With PBEsol on HSE06 geometries, we obtain for a zinc–vacancy defect pair (Zn_Ga–Va_As) in zinc-blende gallium arsenide (charge -1, spin 1/2, about Cs symmetry, nucleus: As with 4 Ga at 2.45 to 2.49 Å, 2.49 Å from the atom with the most spin) (remark: this charge is never the stable one; the isotropic part lacks core polarization; in a test radical the isotropic part was over 25% off the all-electron value) a Fermi contact hyperfine constant of ⁷⁵As of 116 MHz and a ⁷⁵As anisotropic hyperfine constant b (A∥ = a + 2b) of 13.9 MHz.